{"compound": "KMgSbCl6", "space_group": "P312", "method": "DFT-r2SCAN", "average electron effective mass [m_0]": 1.40}